Computed values

Formula & System & Functional & Remark & Zero-point correction to the forward barrier (with hydrogen) [eV] & Zero-point correction to the forward barrier (with deuterium) [eV] & Zero-point correction to the reverse barrier (with hydrogen) [eV] & Zero-point correction to the reverse barrier (with deuterium) [eV] & Zero-point correction to the reaction energy (with hydrogen) [eV] & Zero-point correction to the reaction energy (with deuterium) [eV] \\
\hline
Si4O5N2/Si(001) interface & Si dangling bond (backed by three Si, a model of the Pb1 centre) near the interface, 1.0 Å into the Si from interface 2, total charge 0, reaction: Si• + NH3 → Si-NH2 + H & r2SCAN & one path at one site in one model; the bonds that change differ from those named; the released atom ends up bonded, not free; more than one step, with one saddle converged; only H's modes are counted; not checked against measurements & -0.198 & -0.140 & -0.089 & -0.063 & -0.109 & -0.077 \\
trivalent silicon defect bonded to three oxygen atoms near the SiO2/Si(001) interface in model 3 & 3.6 Å into the amorphous SiO2 from interface 2, total charge 0, reaction: Si-H + H′2 → Si-H′ + HH′ & r2SCAN & one path at one site in one model; only H's modes are counted; the same calculation in HSE06 missed its lab check & -0.015 & -0.010 & 0.055 & 0.039 & -0.069 & -0.049 \\
regular Al-O bond near the interface of amorphous Al2O3 on bixbyite In2O3(001) & 0.4 Å into the amorphous Al2O3 from interface 1, total charge 0, reaction: Al-O + H2O → Al-OH + H-O & r2SCAN & one path at one site in one model; the bonds that change differ from those named; only H's modes are counted, with one too many at the saddle; not checked against measurements & -0.089 & -0.063 & -0.092 & -0.065 & 0.003 & 0.002 \\
Si dangling bond (backed by two O and one Ge) near the interface of SiO2 on Ge(001) & 1.1 Å into the amorphous SiO2 from interface 2, total charge +1, reaction: Si-H + H on an anion → bare Si + H2 & r2SCAN & one path at one site in one model; the bonds that change differ from those named; the reactants have a lower arrangement; only H's modes are counted, with one too many at the saddle; the same calculation in HSE06 missed its lab check & -0.165 & -0.117 & 0.025 & 0.018 & -0.190 & -0.134 \\
dangling bond on a silicon atom with two Si and one O nearest neighbors, in the vicinity of the interface of the Si(001)/SiO2/HfO2 stack & 0.6 Å into the Si from interface 1, the upper (001) face of Si against SiO2, total charge 0, reaction: Si• + H2O → Si-OH + H & r2SCAN & one path at one site in one model; the released atom ends up bonded, not free; an end point may not be fully relaxed; only H's modes are counted; not checked against measurements & -0.208 & -0.147 & -0.058 & -0.041 & -0.150 & -0.106 \\
missing O atom near the interface of amorphous SiO2 with amorphous InGaZnO4 & 2.2 Å into the amorphous InGaZnO4 from interface 2, total charge +1, reaction: H in the O vacancy → the vacancy + H on a nearby anion & r2SCAN & one path at one site in one model; the products have a lower arrangement; only H's modes are counted; not checked against measurements & -0.060 & -0.043 & -0.183 & -0.129 & 0.123 & 0.087 \\
threefold-coordinated Si atom with one dangling bond and three Si neighbours, near the interface between Al2O3 and Si(001) & 0.5 Å into the Si from interface 2, the lower (001) face of Si against Al2O3, total charge 0, reaction: Si• + H2O → Si-OH + H & r2SCAN & one path at one site in one model; the released atom ends up bonded, not free; the start was held apart, and is no minimum; the path dips below its start; only H's modes are counted; not checked against measurements & -0.237 & -0.168 & -0.131 & -0.092 & -0.106 & -0.075 \\
near-interface C dangling bond with three Si back-bonds at SiO2/4H-SiC(11-20) & 0.8 Å into the 4H-SiC from interface 2, total charge 0, reaction: C• + H2 → C-H + H & r2SCAN & one path at one site in one model; only H's modes are counted; the same calculation in HSE06 missed its lab check & -0.072 & -0.051 & -0.058 & -0.041 & -0.015 & -0.011 \\
O-vacancy defect near the Al2O3–4H-SiC(0001) interface & 0.8 Å into the amorphous Al2O3 from interface 1, the Si face, (0001), of 4H-SiC against Al2O3, total charge +1, reaction: H in the O vacancy → the vacancy + H on a nearby anion & r2SCAN & one path at one site in one model; the products have a lower arrangement; only H's modes are counted; not checked against measurements & -0.071 & -0.050 & -0.151 & -0.107 & 0.080 & 0.057 \\
an N dangling bond (backed by two Si and one Ga) near the interface of Si3N4 on the polar faces of Al0.25Ga0.75N & 1.1 Å into the amorphous Si3N4 from interface 1, the metal face, (0001), of Al0.25Ga0.75N against Si3N4, total charge 0, reaction: N-H + H′2 → N-H′ + HH′ & r2SCAN & one path at one site in one model; an end point may not be fully relaxed; more than one step, with one saddle converged; the path dips below its start; only H's modes are counted; not checked against measurements & -0.096 & -0.068 & -0.076 & -0.054 & -0.021 & -0.015 \\
an O vacancy near the interface of amorphous Al2O3 on amorphous In3GaZn2O8 & 0.4 Å into the amorphous In3GaZn2O8 from interface 1, total charge +2, reaction: H in the O vacancy + H on a nearby anion → the vacancy + H2 & r2SCAN & one path at one site in one model; only H's modes are counted; not checked against measurements & -0.158 & -0.112 & -0.053 & -0.037 & -0.106 & -0.075 \\
an O vacancy near the interface of Al2O3 on GaN(0001) & 1.1 Å into the amorphous Al2O3 from interface 1, the Ga face, (0001), of GaN against Al2O3, total charge +1, reaction: H in the O vacancy → the vacancy + H on a nearby anion & r2SCAN & one path at one site in one model; only H's modes are counted; not checked against measurements & -0.050 & -0.035 & -0.189 & -0.133 & 0.139 & 0.098 \\
an O vacancy near the interface of monoclinic HfO2(001) on amorphous SiO2 & 2.2 Å into the amorphous SiO2 from interface 1, total charge 0, reaction: among the atoms of Si-Si + a free H atom, a step that breaks Si-Si and Si-O and forms Si-H & r2SCAN & one path at one site in one model; a more direct path may be much lower; the start is hardly a minimum; only H's modes are counted; not checked against measurements & 0.019 & 0.013 & -0.200 & -0.141 & 0.218 & 0.155 \\
missing O atom near the interface of amorphous HfO2 with amorphous InGaZn4O7 & 0.6 Å into the amorphous InGaZn4O7 from interface 1, total charge +2, reaction: H in the O vacancy + H on a nearby anion → the vacancy + H2 & r2SCAN & one path at one site in one model; may include a change elsewhere in the stack; the end is hardly a minimum; the products have a lower arrangement; only H's modes are counted, with one too many at the saddle; not checked against measurements & -0.087 & -0.061 & -0.018 & -0.013 & -0.069 & -0.049 \\
a Ga dangling bond (backed by three N) near the interface of Si3N4 on the polar faces of GaN & 0.6 Å into the GaN from interface 1, the Ga face, (0001), of GaN against Si3N4, total charge +1, reaction: Ga-H + H on an anion → bare Ga + H2 & r2SCAN & one path at one site in one model; only H's modes are counted; not checked against measurements & -0.154 & -0.109 & -0.063 & -0.045 & -0.091 & -0.064 \\
Si_3≡Si• centre near the interface of SiO2 on Si0.75Ge0.25(001) strained to Si & 0.8 Å into the Si0.75Ge0.25 from interface 2, total charge 0, reaction: Si-H → bare Si + H in a nearby bond & r2SCAN & one path at one site in one model; the products have a lower arrangement; only H's modes are counted; the same calculation in HSE06 missed its lab check & -0.068 & -0.048 & -0.055 & -0.039 & -0.013 & -0.009 \\
threefold-coordinated Ga with a dangling bond, bonded to two As and one O, near the interface of Al2O3 on the cation-terminated In0.5Ga0.5As(001) surface & 0.5 Å into the In0.5Ga0.5As from interface 1, the upper cation-terminated (001) face of In0.5Ga0.5As against Al2O3, total charge +1, reaction: Ga-H → bare Ga + H in a nearby bond & r2SCAN & one path at one site in one model; the bonds that change differ from those named; a higher saddle may be missing; only H's modes are counted; not checked against measurements & -0.038 & -0.027 & -0.045 & -0.032 & 0.008 & 0.006 \\
missing O atom near the interface of amorphous HfO2 with amorphous InGaZnO4 & 2.6 Å into the amorphous InGaZnO4 from interface 2, total charge +2, reaction: H in the O vacancy + H on a nearby anion → the vacancy + H2 & r2SCAN & one path at one site in one model; the end was held apart, and is no minimum; the H2 is bound to the site; a doubtful saddle; no saddle lies above both ends; only H's modes are counted; not checked against measurements & -0.086 & -0.061 & 0.000 & 0.000 & -0.086 & -0.061 \\
missing O atom near the interface of amorphous HfO2 with amorphous In3GaZn2O8 & 0.1 Å into the amorphous HfO2 from interface 1, total charge 0, reaction: the O vacancy + H2 → 2 H on its cations & r2SCAN & one path at one site in one model; only H's modes are counted; not checked against measurements & -0.174 & -0.123 & -0.105 & -0.074 & -0.069 & -0.049 \\
threefold-coordinated Ge atom with one dangling bond and three Ge neighbours, near the interface between Al2O3 and Ge(001) & 0.7 Å into the Ge from interface 1, the upper (001) face of Ge against Al2O3, total charge +1, reaction: Ge-H → bare Ge + H in a nearby bond & r2SCAN & one path at one site in one model; the bonds that change differ from those named; an end point may not be fully relaxed; more than one step, with one saddle converged; the path dips below its start; only H's modes are counted, with one too many at the saddle; not checked against measurements & -0.011 & -0.008 & -0.010 & -0.007 & -0.001 & -0.001 \\
missing O atom near the interface of amorphous Al2O3 with amorphous InGaZnO4 & 2.0 Å into the amorphous Al2O3 from interface 2, total charge +2, reaction: H in the O vacancy + H on a nearby anion → the vacancy + H2 & r2SCAN & one path at one site in one model; may include a change elsewhere in the stack; an end point may not be fully relaxed; the reactants have a lower arrangement; only H's modes are counted, with one too many at the saddle; not checked against measurements & -0.071 & -0.050 & 0.049 & 0.035 & -0.120 & -0.085 \\
an O vacancy near the interface of amorphous Al2O3 on amorphous InGa3Zn2O8 & 1.1 Å into the amorphous InGa3Zn2O8 from interface 1, total charge +1, reaction: H in the O vacancy → the vacancy + H on a nearby anion & r2SCAN & one path at one site in one model; only H's modes are counted; not checked against measurements & -0.055 & -0.039 & -0.178 & -0.126 & 0.123 & 0.087 \\
Si₂Ge≡Si• defect at a HfO2/SiO2 dielectric on Si0.75Ge0.25(001) pseudomorphic to Si & 0.4 Å into the Si0.75Ge0.25 from interface 1, the upper (001) face of Si0.75Ge0.25 against SiO2, total charge 0, reaction: Si-H → H in one of that atom's back bonds & r2SCAN & one path at one site in one model; only H's modes are counted; the same calculation in HSE06 missed its lab check & -0.050 & -0.035 & -0.021 & -0.015 & -0.029 & -0.020 \\